First-principles data

* Cs3Cu2Br5 (Pnma, #62): r2SCAN+rVV10 (remark: without LO-TO splitting) highest-frequency Γ mode without LO–TO splitting 238 cm^-1